Computed values

r2SCAN run on ordered Hf0.5Zr0.5O2 [#7], H–Ga complex (H_i–Ga_Hf), polar orthorhombic phase, Hf and Zr in alternate (001) planes, charge 0, C1 symmetry, local vibrational mode: the highest of 2, mainly a stretch of O-H (remark: the neighbours' giving way would lower it by roughly 3%) finished: v = 0 → 1 transition wavenumber in this mode's one-dimensional anharmonic potential = 3244 cm⁻¹, anharmonic first-overtone frequency = 6255 cm⁻¹, anharmonic fundamental frequency with H replaced by D = 2404 cm⁻¹, hydrogen-to-deuterium ratio of anharmonic vibrational wavenumbers = 1.349, relative anharmonic correction to the harmonic frequency = -6.3 %